According to rev-vdW-DF2, AlH3(N(CH3)3) adsorbed on Al/Cu-terminated η2-CuAl(001) (axes b < c < a) has a shortest bond from adsorbate Al to surface Cu of 2.49 Å, a shortest bond from adsorbate Al to surface Al of 2.65 Å, a shortest bond from adsorbate H to surface Al of 1.73 Å, a Al-N bond length within the adsorbate of 2.08 Å, a longest C-N bond length within the adsorbate of 1.49 Å and a longest Al-H bond length within the adsorbate of 1.81 Å.